Computed values

Within N12-SX, a (001)-oriented potassium cyanide surface (Pmmn) (film 21.1 angstroms in thickness) (remark: doubtful: it includes the strain energy of another functional's geometry) is found to have a surface energy of 0.30 J/m².

Within r2SCAN+SOC, a (101)-oriented Ag4 Au1 surface (I4/mmm) (film 8.5 angstroms in thickness) (remark: doubtful: it includes the strain energy of another functional's geometry) is found to have a surface energy of 1.09 J/m².

The (001) surface of HfZrN2 (Pmmn) (16.3 Å film) was studied in HSE06 hybrid DFT (remark: doubtful: it includes the strain energy of another functional's geometry), where its surface energy equals 2.12 J/m².

Within GGA-PBEsol, a (112̄0)-oriented K1 La1 S1 Se1 surface (R3m) (film 10.8 angstroms in thickness) is found to have a surface energy of 0.67 J/m².

a (100)-oriented Bi2 Hg1 Sn2 surface (P1̄) (film 8.8 angstroms in thickness) was studied in optB86b-vdW (remark: doubtful: it includes the strain energy of another functional's geometry), where its surface energy equals 0.46 J/m².

Within MACE-MPA-0 (machine-learned potential), a (100)-oriented Cu2 Sc2 Zn1 surface (P4/mbm) (film 7.0 angstroms in thickness) is found to have a surface energy of 1.25 J/m².

Within GGA-PBEsol, a (110)-oriented Co1 Fe1 Zn1 surface (I4mm) (film 10.1 angstroms in thickness) is found to have a surface energy of 2.03 J/m².

a (100)-oriented Co2 La2 Mg1 surface (C2/m) (film 8.7 angstroms in thickness) was studied in r2SCAN meta-GGA, where its surface energy equals 0.89 J/m².

a (110)-oriented Nb4 Ru5 Zn1 surface (P4/mmm) (film 8.9 angstroms in thickness) was studied in DFT-LDA (remark: doubtful: it includes the strain energy of another functional's geometry), where its surface energy equals 2.53 J/m².

a (100)-oriented Au1 I7 Pb2 surface (P1̄) (film 8.6 angstroms in thickness) was studied in r2SCAN meta-GGA, where its surface energy equals 0.10 J/m².

Within GGA-PBEsol, a (101)-oriented Fe1 Hf4 Pt1 surface (P4/mcc) (film 6.3 angstroms in thickness) is found to have a surface energy of 2.10 J/m².

Within PET-OMat-S (machine-learned potential), a (112̄0)-oriented Au1 Ga1 Sc1 surface (P6₃/mmc) (film 4.4 angstroms in thickness) is found to have a surface energy of 1.20 J/m².

a (112̄0)-oriented Cl6 Cs1 Li1 Te1 surface (P312) (film 9.9 angstroms in thickness) was studied in HSE06 hybrid DFT (remark: doubtful: it includes the strain energy of another functional's geometry), where its surface energy equals 0.18 J/m².

Within HSE06 hybrid DFT, a (110)-oriented Mg1 Ti1 Zn2 surface (Fm3̄m) (film 4.5 angstroms in thickness) (remark: doubtful: it includes the strain energy of another functional's geometry) is found to have a surface energy of 1.10 J/m².

a (110)-oriented Pd3 Ti5 surface (P4/mmm) (film 6.1 angstroms in thickness) was studied in N12 (remark: doubtful: it includes the strain energy of another functional's geometry), where its surface energy equals 2.04 J/m².

Within WC, a (100)-oriented Hg3 Se4 Sn1 surface (I4̄2m) (film 9.4 angstroms in thickness) is found to have a surface energy of 0.57 J/m².

a (001)-oriented Ni5 Pt2 surface (I4/mmm) (film 12.0 angstroms in thickness) was studied in GGA-PBEsol, where its surface energy equals 1.95 J/m².

a (111)-oriented CmPd₃ surface (Pm3̄m) (film 9.4 angstroms in thickness) was studied in GGA-PBEsol (remark: not the ground state), where its surface energy equals 1.47 J/m².

Within PET-MAD-S 1.6 (machine-learned potential), a (110)-oriented sodium aluminum tetrafluoride surface (Cmcm) (film 10.6 angstroms in thickness) is found to have a surface energy of 0.69 J/m².

The (110) surface of CoPtCuAl5 (P4mm) (8.0 Å film) was studied in MACE-MPA-0 (machine-learned potential), where its surface energy equals 1.18 J/m².

a (001)-oriented thallium(I) astatide surface (Fm3̄m) (film 7.0 angstroms in thickness) was studied in r2SCAN meta-GGA, where its surface energy equals 0.09 J/m².

a (001)-oriented elemental iron surface (Fm3̄m) (film 3.4 angstroms in thickness) was studied in GGA-PBEsol, where its surface energy equals 2.81 J/m². In the lab, Fe (phase not stated) shows a mean surface energy of 2.08 J/m² (at melting point).

The (100) surface of Tc2P3 (C2/m) (10.2 Å film) was studied in GGA-PBEsol, where its surface energy equals 1.40 J/m².

Within WC, a (0001)-oriented Au2 Sb1 surface (P6₃/mmc) (film 17.1 angstroms in thickness) (remark: doubtful: it includes the strain energy of another functional's geometry) is found to have a surface energy of 1.25 J/m².